Calculated properties

r2SCAN+rVV10 gives Nb_5 cluster on α-cristobalite SiO₂(101) with 4.9 single silanols per nm² (lowest total energy among the structures sampled, no cluster-surface reaction) (remark: this method missed its lab check; may include a change of the surface itself; rests on an intact structure that is metastable against reacting with the surface) a binding energy per atom against isolated adatoms (positive if bound) of 2.91 eV, an energy per atom relative to the bulk metal of 2.81 eV, a binding energy per atom against free atoms (positive if bound) of 3.95 eV and an energy to split into adsorbed clusters of 3 and 2 atoms of 4.77 eV.
r2SCAN+rVV10 gives a surface Ru atom (bonded to 9 Ru, and to Cl of the adsorbate; level with the adsorbate-free surface's top heavy atom; one of 2 alike) beside intact adsorbed SiMeCl3 on clean (0001) surface of ruthenium (θ = 0.99 nm⁻²) (remark: at best metastable, as a reacted form is lower) a shortest bond length Ru-Ru of 2.60 Å, a longest bond length Ru-Ru of 2.74 Å and a bond length Ru-Cl (to the adsorbate) of 2.62 Å.